DFT results

Task: estimate the r2SCAN + spin-orbit coupling result for Cu2C3N3H3I2 (Cmc21) (remark: The undoped crystal's own electrons and holes change the coefficient by 10 μV/K or more up to 10¹⁹ per cm³ at 900 K, and the second set's often at heavier doping and lower temperature too. Those values hang on the gap, and on giving electrons and holes the same relaxation time. r2SCAN usually makes a gap too narrow. HSE06 gives these bands a gap of 2.00 eV).
Answer: S (undoped, τ ∝ 1/DOS, 600 K) 466 uV/K and S (undoped, τ ∝ 1/DOS, 900 K) 359 uV/K

Q: What does r2SCAN+rVV10 give for TlAuH2Cl8 (P-1, triclinic) (remark: without LO-TO splitting)?
A: The top zone-centre optical mode is 2200 cm-1.

Q: What does DFT (r2SCAN) give for orthorhombic praseodymium gallate (600 K)?
A: The κ_lat is 3.1 W/m·K, the isotope-pure lattice thermal conductivity (LTC) is 3.1 W/m·K, the lattice thermal conductivity at a grain size of 100 nm is 2.5 W/m·K, the lattice heat diffusivity is 0.93 mm²/s, the ρc_v is 3.33 MJ/(m³ K) and the heat-capacity-weighted mean anharmonic linewidth relative to frequency (%) is 6.0.

Q: What does r2SCAN and PBEsol+U give for LaCrS3 (Pnma)?
A: The frequency of the most intense IR-active phonon is 235 cm-1, the infrared intensity IIR of the strongest IR-active phonon is 557 km/mol, the total IR intensity is 2362 km/mol and the highest longitudinal-optic (LO) polar mode frequency is 374 cm-1.

Task: estimate the DFT (r2SCAN) result for Cu2O3 (copper(III) oxide) (R-3c, rhombohedral) (300 K).
Answer: 50% quantile of the κL-weighted phonon frequency distribution 95 cm-1 and 90% quantile of the κL-weighted phonon frequency distribution 227 cm-1

Q: What does DFT (r2SCAN) give for Dy2Tc2O7 (Fd-3m)?
A: The E_f is -2.77 eV per atom.

Q: What does r2SCAN+rVV10 and r2SCAN give for Mg3HgSe4 (Pmn21, orthorhombic)?
A: The highest electromechanical coupling k² in the thickness-shear mode is 4.2 %, the maximum effective transverse piezoelectric stress constant of a clamped thin film is 0.38 C/m² and the largest energy harvesting figure of merit e31,f²/ε is 1.7 GPa.

Q: What does DFT (r2SCAN) give for zircon-type EuCrO4 (remark: may be too low, without LO-TO splitting)?
A: The frequency of the highest phonon mode is 919 cm-1.